First-principles data

According to rev-vdW-DF2//r2SCAN+rVV10, the etch step (*GeF)(*Si)2SiF + HF(g) → (*Si)2SiF2 + *GeHF (HF breaking the Si-Ge dimer bond) on dimerized Si<sub>0.5</sub>Ge<sub>0.5</sub>(100)-(2×1) with all dimer atoms singly capped by fluorine (Si site with initial bond lengths Si–F 1.60 Å, Si–Si 2.35 and 2.36 Å, Si–Ge 2.47 Å, cleavage of the 2.47 Å bond, 1.22 nm² surface cell) (remark: r2SCAN+rVV10 missed its lab check on barriers; one random arrangement of the alloy) has a forward barrier from the adsorbed state of 1.20 eV, an energy of the transition state with respect to the infinitely separated reactants of 0.78 eV and a reverse barrier height of 2.32 eV.
At the r2SCAN level, a-In-Ga-Zn-O (In:Ga:Zn = 1:4:1) containing an O_i defect (charge 0, as a peroxide ion, with O bonded to Ga at 1.92 Å, Ga at 1.95 Å, and O bonded to Zn at 2.07 Å, In at 2.25 Å) (remark: a learned potential made the glass) shows an internuclear separation of the bonded O–O pair of 1.471 Å, a highest defect-mode frequency in the harmonic, fixed-host approximation of 900 1/cm and an avg. Bader charge per atom of that O of -0.71 e.
According to rev-vdW-DF2, the band of the scissor of OH2 bonded to Ga (the lower in wavenumber of 2 such; 2 modes per cell) on GaN(0001) covered by 3/4 ML OH + 1/4 ML H<sub>2</sub>O at Ga atop sites (cell area 1.0 nm²) (remark: not checked against measurements; the slab has an unscreened polarization field) has an IR band intensity per simulation cell (electric field along the surface normal) of 15 km/mol.
According to r2SCAN, P on O's site in alpha-quartz SiO2 [P3221] (net spin 0 μB at charge +5 and 1 μB at charge +4) (remark: it has rearranged away from the named sites; an unsure charge correction; this method missed its lab check) has a (+5/+4) transition level above the valence band of 0.08 eV and a (+5/+4) transition level below the conduction band of 6.53 eV.
At the LAK on r2SCAN geometries level, a Ga atom (bonded to 4 O; to 5 O without the defect; 3.95 Å from the defect) at an O vacancy (charge +2; the missing O was bonded to 4 In; nearest metals In at 2.1 Å, In at 2.5 Å, In at 2.6 Å, In at 2.7 Å and Zn at 3.6 Å) in amorphous 2:1:1 indium-gallium-zinc oxide (remark: such values missed their lab check; a learned potential made the glass) shows a gallium-71 quadrupolar coupling C_Q of 22.3 MHz.
According to r2SCAN+rVV10, one NO molecule in Si<sub>42</sub>C<sub>10</sub>O<sub>64</sub> model of amorphous silicon oxycarbide containing 9 at.% carbon and no hydrogen (site: one cell's bottleneck, ring: 6 Si, 1 C, 5 O, center to nearest atom of undisturbed glass: 1.6 Å, shortest contact: O–O 2.27 Å) (remark: the glass is a bond-switching model; the search can miss sites where the gas takes an electron or reacts) has a hop length of 8.1 Å, a maximum net displacement of a glass atom in the jump over the barrier of 0.0 Å, an energy barrier for that single jump from its higher-energy side at coarser settings of 2.39 eV and a hopping barrier for that one jump from its deeper minimum, using coarser settings of 2.44 eV.
At the r2SCAN + spin-orbit coupling level, GaRhLi<sub>2</sub> [F-43m] (remark: not checked against measurements) shows a ballistic-limit conductance per cross-sectional area, current crossing the (001) plane of 0.806 ×10¹⁵ S/m², a ballistic-limit conductance per cross-sectional area, current crossing the (110) plane of 0.763 ×10¹⁵ S/m², a ballistic-limit conductance per cross-sectional area, current crossing the (111) plane of 0.764 ×10¹⁵ S/m² and a ⟨G/A⟩ in the ballistic limit, averaged over all plane normals of 0.781 ×10¹⁵ S/m².
According to HSE06-D3(BJ)//r2SCAN+rVV10, Mo(C6H6)2 adsorbed on AlN(0001) surface terminated by NH<sub>2</sub> on three quarters of the top Al and by NH<sub>3</sub> on the remaining quarter (1.00 nm² supercell) (remark: not checked against measurements; a structure isn't fully relaxed; the polar slab has an unscreened field) has an adsorption energy of the intact molecule, negative when bound of -0.60 eV.
According to r2SCAN, an O atom (bonded to 2 In, 1 Ga and 1 Zn; 2.86 Å from the defect) at interstitial H (charge +1; as a hydroxyl; nearest metals In at 2.5 Å, In at 2.7 Å, Ga at 2.7 Å, Ga at 2.9 Å and In at 3.1 Å) in InGaZnO<sub>4</sub> in the amorphous phase (remark: not checked against measurements; a learned potential made the glass; without the cell's charged background, about 0.2 eV higher per unit of positive charge; with the core hole its sign may differ) has an initial-state contribution to the O 1s binding energy shift from the average over O atoms in the defect-free film of 0.22 eV and an O 1s binding energy shift in the initial-state approximation, relative to the same atom without the defect of 0.11 eV.
According to RPBE//r2SCAN+rVV10, the reaction O-H* + Ti(OiPr)4 → O-Ti(OiPr)3* + iPrOH (first ligand exchange) on hydroxylated monoclinic HfO2(-111), with 2.3 terminal OH and 2.3 bridging OH per nm² (1.31 nm² cell) (remark: r2SCAN+rVV10 missed its lab check on barriers; includes a rearrangement after desorption) has an overall barrier height, largest energy difference between any state and a later, higher one, counting desorption of 1.11 eV.
At the RPBE//r2SCAN+rVV10 level, the reaction CoCp2 → Co(C5H5)* + C5H5* (CoCp2 = bis(cyclopentadienyl)cobalt) on bare Co(0001) surface (0.84 nm² supercell) (remark: r2SCAN+rVV10 missed its lab check on barriers; from a constrained structure, not a true saddle) shows an energy of the transition state with respect to the separated reactants of 1.25 eV.
At the r2SCAN+rVV10//rev-vdW-DF2 level, gaseous MoOF4 in the saturated vapor over solid MoOF4 (1D chain structure, P21/c, 8 f.u. per primitive cell) (remark: the same calculation in rev-vdW-DF2 missed its lab check on differences between like compounds; melting and decomposition are ignored) shows a vapor mole fraction y<sub>i</sub> at P<sub>sat</sub> = 1 Torr of 0.97.